The reaction O-Co(C5H5)* + N2H4 → O-Co(NHNH2)* + CpH (co-reactant's ligand exchange; following O-H* + CoCp2 → O-Co(C5H5)* + CpH; the grafted Co is bonded to one O and one OH of the surface) on α-cristobalite SiO2(101) with 4.9 single silanols per nm² (1.63 nm² cell) was studied in transition-state theory on rev-vdW-DF2//r²SCAN+rVV10 (remark: r2SCAN+rVV10 missed its lab check on barriers; a lower path may exist; a spin crossing wasn't calculated; the products lie above the transition state; the reference surface isn't in its lowest form), where its log10 of the surface reaction rate constant in s⁻¹, starting from the adsorbed state, at 100 °C equals -3.4, its log10 of the surface reaction rate constant in s⁻¹, starting from the adsorbed state, at 200 °C equals 0.0, its log10 of the surface reaction rate constant in s⁻¹, starting from the adsorbed state, at 300 °C equals 2.3 and its log10 of the surface reaction rate constant in s⁻¹, starting from the adsorbed state, at 400 °C equals 3.8.
A substitutional Ce impurity at the Nb site (Ce_{Nb}) in ζ-niobium(V) oxide was studied in DD-RSH-CAM, where its shortest Ce–O bond length, q = +3 equals 2.12 angstrom, its Ce displacement from the ideal lattice site, charge state +3 equals 0.08 angstrom, its shortest Ce–O bond length, q = -1 equals 2.02 angstrom, its Ce displacement from the ideal lattice site, charge state -1 equals 0.11 angstrom, its shortest Ce–O bond length, q = -2 equals 2.18 angstrom and its Ce displacement from the ideal lattice site, charge state -2 equals 0.19 angstrom.
A Zn atom (bonded to 5 O; to 4 O without the defect; 2.55 Å from the defect) at an O vacancy (charge 0; the missing O was bonded to 2 In and 2 Zn; nearest metals In at 1.8 Å, Zn at 1.8 Å, Zn at 2.5 Å, In at 2.7 Å and Zn at 3.1 Å) in indium zinc oxide (amorphous, 1 In per 2 Zn) was studied in r2SCAN meta-GGA (remark: not checked against measurements; a learned potential made the glass; with the core hole its sign may differ), where its initial-state zinc 1s core-electron binding energy minus its mean value in the film without defects equals 0.09 eV and its Zn 1s BE shift (initial state only, same atom, defective minus pristine) equals 0.31 eV.
the aqueous cleavage of the Si-O bond of SiH(CH3)2-OSiH3 (a cluster model of a silylated oxide or low-k film) by acid hydrolysis with H3O⁺ (3 further explicit waters, etchant at 1 mol/L, associative path) was studied in PBE0-D3(BJ)/SMD//B3LYP-D4 (remark: this method missed its lab check; probably too high, as the hydronium must stay beside the bond), where its G(reactant complex) − G(separated reactants) at 25 °C equals 36.6 kJ/mol, its Gibbs free energy of the intermediate (adduct) relative to the separated reactants at 25 °C equals 87.1 kJ/mol and its ΔG(separated reactants → product complex) at 25 °C equals 45.9 kJ/mol.